Simulation summary

Formula & Space group & Method & Result \\
\hline
Ba$_2$CaCl$_6$ & P$\bar{6}$2m, no. 189 & PBEsol & formation energy -2.6 eV/atom \\
Rh2ZnAl & Fm-3m & HSE06 & volume 13 Å³/atom \\